Calculated properties

CdMg3S4 (P-43m, #215), ε_biax = -3% in the (111) plane by SevenNet-l3i5 (machine-learned potential) -> total energy per atom referenced to zero strain 12.89 meV per atom, average of the two in-plane principal stresses (tension taken as positive) -2.988 GPa
Zr2SiGe (Pmn21, #31), ε_biax = -3% in the (001) plane by DFT-LDA -> V/N 16.6 Å³/atom